* Si dangling bond (backed by two Si and one Ge) with added SH near the interface of SiO2 on Si0.5Ge0.5(001) strained to Si, 0.8 angstroms inside the Si₀.₅Ge₀.₅ from interface 2: r2SCAN (remark: one site in one model; the site was built around H, so may be tight; a lower structure may be missing; its depth differs with its charge; not checked against measurements) passivation reaction energy (negative if exothermic) exchanging atoms with orthorhombic S8 and H2 molecules (Fermi level at mid-gap of Si0.5Ge0.5) -1.03 eV, passivation energy E_pass (H₂S in, 1/2 H₂ out, negative = exothermic) at midgap Fermi level of Si₀.₅Ge₀.₅ -0.75 eV
* Si dangling bond (backed by three O) with added SH near the interface of nitrided SiO2 on Si(001), 5.9 Å from interface 1 on the amorphous SiO₂ side: r2SCAN (remark: one site in one model; the site was built around H, so may be tight; a lower structure may be missing; not checked against measurements) passivation reaction energy (negative if exothermic) exchanging atoms with orthorhombic S8 and H2 molecules (Fermi level at mid-gap of Si) -1.01 eV, passivation energy with H₂S, releasing 1/2 H₂ (negative if exothermic, Fermi level at Si midgap) -0.72 eV
* a Ga dangling bond (backed by three N) with added SH near the interface of Al2O3 on Al0.25Ga0.75N(0001), 0.8 Å into the Al0.25Ga0.75N from interface 1, the Ga face, (0001), of Al0.25Ga0.75N against Al2O3: HSE06 (remark: one site in one model; the site was built around H, so may be tight; a lower structure may be missing; its depth differs with its charge; not checked against measurements) passivation reaction energy (negative if exothermic) exchanging atoms with orthorhombic S8 and H2 molecules (Fermi level at mid-gap of Al0.25Ga0.75N) 0.82 eV, passivation energy E_pass (H₂S in, 1/2 H₂ out, negative = exothermic) at midgap Fermi level of Al₀.₂₅Ga₀.₇₅N 1.25 eV
* near-interface Ga dangling bond (3 × N back bonds) with SH added, SiO₂ on polar GaN faces, depth 0.7 Å in the GaN, Ga-polar (0001) face against SiO₂, interface 1: r2SCAN (remark: one site in one model; the site was built around H, so may be tight; a lower structure may be missing; the passivant also bonds to other atoms; its depth differs with its charge; not checked against measurements) passivation reaction energy (negative if exothermic) exchanging atoms with orthorhombic S8 and H2 molecules (Fermi level at mid-gap of GaN) -0.58 eV, passivation energy E_pass (H₂S in, 1/2 H₂ out, negative = exothermic) at midgap Fermi level of GaN -0.30 eV